rev-vdW-DF2 run on orthorhombic SnBr₂ (tin(II) bromide) (Pnma), (001) biaxial strain, ε = -3.6% finished: E(ε) − E(0) = 6.398 meV per atom, direction-averaged in-plane stress σip (positive for tension) = -0.858 GPa, hole effective mass (harmonic mean over directions) = 0.889 m₀
LDA run on orthorhombic ordered InP₀.₂₅As₀.₅Sb₀.₂₅ (Pmm2) finished: lowest zone-center optical phonon frequency (negative if imaginary) = 40.91 cm-1
PBE+D3(BJ) run on VSnS2Se2 (P3m1), -1% biaxial strain in the (0001) plane finished: calculated electronic band gap = 0.00 eV
PBEsol run on ordered Hf₀.₅Zr₀.₅Se₁.₅Te₀.₅, two-dimensional structure, strained -0.5% along both in-plane axes finished: E(ε) − E(0) = 0.567 meV per atom, mean in-plane stress (σxx + σyy)/2 (negative in compression) = -0.351 N/m
PBE run on rhombohedral MgPb₄Se₃Te₂ (R3m) (remark: without LO-TO splitting) finished: highest-frequency Γ mode without LO–TO splitting = 205 cm-1
SevenNet-0 (machine-learned potential) run on WMoN2 (P3m1) finished: bulk modulus = 283 GPa
PET-OMat-S (machine-learned potential) run on trigonal Au₃IPRb (P3m1) finished: lowest zone-center optical phonon frequency (negative if imaginary) = 28.39 cm-1
AM05 run on Li2Pt7Pd7 (Cm), -1.6% biaxial strain in the (010) plane finished: N(E) within ~0.4 eV of EF = 1.066 states/eV per atom
PBE run on Zr3Ta3Ga4 (Amm2), -0.8% biaxial strain in the (001) plane finished: unit-cell parameter a = 3.513 Å, lattice parameter b = 10.03 Å, c lattice constant = 10.25 Å, theoretical density = 10.08 g/cc, avg. NN distance rNN = 2.638 Å, shortest center-to-vertex distance in the Ga coordination polyhedron = 2.496 Å
PET-MAD-S 1.6 (machine-learned potential) run on orthorhombic barium titanium platinum oxide (Ba₄Ti₂PtO₁₀) (Cmce), under uniaxial strain of +3% in the [010] direction finished: E(ε) − E(0) = 4.628 meV per atom, longitudinal stress in uniaxial tension (+) or compression (−) = 3.175 GPa
r2SCAN+rVV10 run on trigonal CGe₂SnTa₂ (P3m1) (remark: doubtful: it includes the strain energy of another functional's geometry) finished: formation energy per atom = 0.40 eV per atom
PBEsol run on trigonal indium gallium aluminum nitride (InGa₂Al₃N₆) (P3m1), (11-20) biaxial strain, ε = -1.6% finished: E(ε) − E(0) = 6.829 meV per atom, direction-averaged in-plane stress σip (positive for tension) = -5.782 GPa